With DFT-HSE06, we obtain for a defect pair of an oxygen interstitial and a silicon-on-lanthanum substitution in A-type lanthanum sesquioxide (charge 0, spin 1/2, about C1 symmetry, nucleus: La with 7 O at 2.37 to 2.72 Å, 2.49 Å from the atom with the most spin) (remark: this charge is never the stable one; the isotropic part lacks core polarization) an isotropic part of the ¹³⁹La hyperfine tensor of 74.5 MHz and a lanthanum-139 axial hyperfine parameter b (with A∥ = a + 2b) of 28.9 MHz.